Simulation summary

one Cr adatom at the triangular-microfaceted B step of the Au(111) surface / transition-state theory on r²SCAN+rVV10 (remark: this method missed its lab check on barriers; the prefactor is assumed, and may be tenfold off) / step-edge exchange rate per path for adatom descent at 25 °C: 2.1e+10 s⁻¹ / step-edge exchange rate per path for adatom descent at 100 °C: 5.2e+10 s⁻¹
single Mn adatom at a close-packed step on the Al(100) surface / transition-state theory on RPBE with r²SCAN+rVV10's prefactor (remark: the same calculation in r2SCAN+rVV10 missed its lab check on barriers; the adatom is metastable, as it's lower once it enters or rearranges the surface; the prefactor is assumed, and may be tenfold off) / step-edge exchange rate per path for adatom descent at 25 °C: 3.6e+09 s⁻¹ / step-edge exchange rate per path for adatom descent at 100 °C: 1.5e+10 s⁻¹ / step-edge exchange rate per path for adatom descent at 250 °C: 7.8e+10 s⁻¹ / step-edge exchange rate per path for adatom descent at 400 °C: 1.9e+11 s⁻¹
single Ru adatom at a close-packed step on the Ni(100) surface / transition-state theory on RPBE (remark: the same calculation in r2SCAN+rVV10 missed its lab check on barriers; the adatom is metastable, as it's lower once it enters or rearranges the surface; the prefactor is assumed, and may be tenfold off) / step-edge exchange rate per path for adatom descent at 25 °C: 12 s⁻¹ / step-edge exchange rate per path for adatom descent at 100 °C: 2300 s⁻¹ / step-edge exchange rate per path for adatom descent at 250 °C: 930000 s⁻¹ / step-edge exchange rate per path for adatom descent at 400 °C: 2.6e+07 s⁻¹
single Al adatom at a close-packed step on the Ag(100) surface / transition-state theory on r²SCAN+rVV10 (remark: this method missed its lab check on barriers; the prefactor is assumed, and may be tenfold off) / step-edge exchange rate per path for adatom descent at 25 °C: 2.5e+08 s⁻¹ / step-edge exchange rate per path for adatom descent at 100 °C: 1.9e+09 s⁻¹ / step-edge exchange rate per path for adatom descent at 250 °C: 2e+10 s⁻¹ / step-edge exchange rate per path for adatom descent at 400 °C: 7.1e+10 s⁻¹
single Cu adatom at an Sn-substituted A-type step of Cu(111), with every second edge atom replaced by Sn / transition-state theory on r²SCAN+rVV10 (remark: this method missed its lab check on barriers; the adatom is metastable, as it's lower once it enters or rearranges the surface; the added element's arrangement is assumed; the prefactor is assumed, and may be tenfold off) / step-edge exchange rate per path for adatom descent at 25 °C: 5.3e+09 s⁻¹ / step-edge exchange rate per path for adatom descent at 100 °C: 1.9e+10 s⁻¹ / step-edge exchange rate per path for adatom descent at 250 °C: 8.4e+10 s⁻¹
single Pt adatom at an A step (with a square microfacet) of Ru(0001) / transition-state theory on RPBE with PBEsol's prefactor (remark: the same calculation in r2SCAN+rVV10 missed its lab check on barriers; the prefactor is assumed, and may be tenfold off) / step-edge exchange rate per path for adatom descent at 25 °C: 0.25 s⁻¹ / step-edge exchange rate per path for adatom descent at 100 °C: 97 s⁻¹ / step-edge exchange rate per path for adatom descent at 250 °C: 88000 s⁻¹ / step-edge exchange rate per path for adatom descent at 400 °C: 3.9e+06 s⁻¹